DFT results

[r²SCAN molecular dynamics] pristine Al(111) after an uptake of 3.6 O atoms nm⁻², recoil ejection of O from the surface, outward normal impulse on an outermost oxygen atom bound to the surface via 3 aluminum neighbors, recoil energy 9.299 eV, one trajectory in a 0.83 nm² simulation cell at 0 K: elevation of O relative to its starting height at an elapsed time of 5.19 fs = 0.54 Å, elevation of O relative to its starting height at an elapsed time of 11.05 fs = 1.07 Å, elevation of O relative to its starting height at an elapsed time of 17.09 fs = 1.51 Å, elevation of O relative to its starting height at an elapsed time of 26.59 fs = 2.03 Å, elevation of O relative to its starting height at an elapsed time of 38.77 fs = 2.56 Å, elevation of O relative to its starting height at an elapsed time of 51.27 fs = 3.00 Å
[r²SCAN molecular dynamics] pristine Ge(100) in the p(2×2) buckled-dimer reconstruction after an uptake of 1.6 O atoms nm⁻², recoil ejection of O from the surface, individual trajectory of oxygen recoiling perpendicularly outward from 0.10 Å below the slab's highest atom, initial kinetic energy 7.325 eV, 2 O–Ge bonds to the surface, 0 K, 1.28 nm² cell: elevation of O relative to its starting height at an elapsed time of 5.93 fs = 0.54 Å, elevation of O relative to its starting height at an elapsed time of 13.09 fs = 1.06 Å, elevation of O relative to its starting height at an elapsed time of 22.77 fs = 1.57 Å, elevation of O relative to its starting height at an elapsed time of 34.34 fs = 2.06 Å, elevation of O relative to its starting height at an elapsed time of 47.28 fs = 2.54 Å, elevation of O relative to its starting height at an elapsed time of 63.71 fs = 3.07 Å
[r²SCAN molecular dynamics] bare anatase TiO2(001), recoil ejection of O from the surface, individual trajectory of oxygen recoiling perpendicularly outward from 0.01 Å below the slab's highest atom, initial kinetic energy 10.17 eV, 2 O–Ti bonds to the surface, 0 K, 1.28 nm² cell: elevation of O relative to its starting height at an elapsed time of 4.93 fs = 0.54 Å, elevation of O relative to its starting height at an elapsed time of 10.32 fs = 1.07 Å, elevation of O relative to its starting height at an elapsed time of 15.59 fs = 1.51 Å, elevation of O relative to its starting height at an elapsed time of 23.34 fs = 2.02 Å, elevation of O relative to its starting height at an elapsed time of 32.7 fs = 2.53 Å, elevation of O relative to its starting height at an elapsed time of 43.88 fs = 3.02 Å
[r²SCAN molecular dynamics] fluorinated wurtzite ZnO(0001), with 5.6 bridging F per nm², recoil ejection of O from the surface, kick along the outward normal to the O atom, which has 4 O-Zn bonds to the surface and lies 1.69 Å below the highest atom, 1.08 nm² cell at 0 K, one trajectory after a recoil of 8.959 eV: elevation of O relative to its starting height at an elapsed time of 58.63 fs = 3.54 Å, elevation of O relative to its starting height at an elapsed time of 76.62 fs = 4.06 Å